With revPBE+D3, we obtain for A15 Mo3Si (#223) a bulk modulus of 277 GPa.